DFT results

According to HSE12s, the (100) surface of FeCoPt (I4mm) (4.0 Å film) has a net moment of 2.03 μB/atom.
According to hybrid DFT (HSE06), the (100) BaMg2Si2 surface (I4/mmm, tetragonal) (6.9 Å thick layer) has a density of states within about 0.2 eV of the Fermi level of 0.390 states/eV per atom.
At the mBEEF level, a neutral V_In center (site 2 of 5) in AlAs3In5N3 (Cm, monoclinic) (supercell size: 36 atoms) shows a density of states within about 0.4 eV of the Fermi level of 0.208 states/eV per atom.
According to DFT-LDA, an In_Zn center in Ir2Te4Zn (I41/amd, tetragonal) (sublattice concentration 1/4) (remark: doubtful: it includes the strain energy of another functional's geometry) has a substitution energy of 0.52 eV.
At the DFT (PBEsol) level, AlAs2HfZr5 (Amm2, orthorhombic) shows a density of states within about 0.4 eV of the Fermi level of 0.540 states/eV per atom, a shear modulus (Hill average) of 66.91 GPa, a Young's modulus (Hill average) of 171.0 GPa, a highest zone-centre vibration of the computed cell of 423.5 cm⁻¹, an energy of mixing from Zr6AlAs2 and Hf6AlAs2 in the P-62m structure of 13.99 meV/atom and a Poisson's ratio (Hill average) of 0.278.
According to DFT (PBEsol), ordered Mg0.5Hg0.5Te (I-42d, tetragonal) has an energy of formation of -0.47 eV/atom.
According to DFT (PBEsol), hexagonal GePd2 has a density of states within about 0.4 eV of the Fermi level of 0.249 states/eV per atom.
At the hybrid DFT (HSE06) level, the (11-20) surface of MgNi4P2 (R-3m) (3.8 Å film) shows a density of states within about 0.2 eV of the Fermi level of 0.372 states/eV per atom.
According to DFT-LDA, the (100) surface of ScPd2In7 (I4/mmm) (9.0 Å film) (remark: doubtful: it includes the strain energy of another functional's geometry) has a surface energy of 1.07 J/m2.
According to DFT (PBEsol), the (0001) surface of Co2Si3 (P-3m1) (9.3 Å film) (remark: doubtful: a missing or small moment may come from starting with too little spin, or none) has a density of states within about 0.2 eV of the Fermi level of 0.687 states/eV per atom.
According to DFT (PBEsol), Ru2Rh2NiAl5 (P4mm) has a lowest optical phonon at the zone centre (negative if imaginary) of 81.67 cm⁻¹.
According to MS-PBEl, In8Sr (I4/mmm, tetragonal) has a density of states within about 0.4 eV of the Fermi level of 0.432 states/eV per atom.
At the WC level, inverse spinel nickel gallate (Imma, orthorhombic) (remark: not the ground state) shows a largest spin moment on one atom of 1.556 μB.
According to hybrid DFT (HSE06), Br4Cl2HfIn2 (C2/m, monoclinic) has a calculated smallest direct gap of 3.824 eV.
According to DFT-LDA, magnesium orthotitanate (Pbam, orthorhombic) has a calculated widest gap near the Fermi level of 2.531 eV and a calculated gap between filled and empty levels of 2.531 eV.
At the DFT (r2SCAN) level, AuCo4Zr (F-43m, cubic) shows a density of states within about 0.4 eV of the Fermi level of 0.992 states/eV per atom, a spin polarisation near the Fermi level of -55.74 % and a largest spin moment on one atom of 1.820 μB.